## Sr$_5$MgN$_2$Sb$_2$ (space group I4/mmm)
GGA-PBEsol results
remark: doubtful: the cell and its end members may not have kept one structure
formation energy referenced to the Pm-3m phases of Sr$_3$NSb and Mg$_3$NSb: 7.136 meV atom⁻¹